Simulation summary

Formula & Space group & Theory & Result \\
\hline
orthorhombic Mg2CoIrGe2 & Ibam, No. 72 & r²SCAN & calculated band-gap energy (incl. SOC) 0.00 eV \\
tetragonal Ba2Al7Si & P-4m2, No. 115 & r²SCAN & B_0 55 GPa \\
tetragonal ordered Pt3In0.75Al0.25 & P4/mmm, No. 123 & r²SCAN & reflectance at 450 nm 61 %; reflectance at 550 nm 69 %; reflectance at 633 nm 62 %; reflectance at 650 nm 62 % \\
orthorhombic CaCu3O4 & Cmmm, No. 65 & HSE06 & highest Cu on-site moment magnitude within atom-centered spheres 0.69 μ_B \\
orthorhombic K2CdSn & Cmcm, No. 63 & r²SCAN & shear modulus 9.0 GPa; elastic modulus 22.5 GPa; Poisson ratio 0.25; crystal density 3.39 g/cm3; bulk modulus 15.2 GPa; A^U 1.2 \\
monoclinic Ga6Al5 & C2/m, No. 12 & r²SCAN & average QTAIM charge of Ga -0.55 e; average QTAIM charge of Al 0.66 e \\
cubic Fe3Ni & Fm-3m, No. 225 & r²SCAN & net magnetization 2.35 μB/atom \\
triclinic SrBiO(AsO4) & P-1, No. 2 & r²SCAN & hole mass 10° off [1−11] 1.2 m_e; hole mass 21° off [011] 1.5 m_e; hole eff. mass (18° from bc-plane normal) 4.5 m_e \\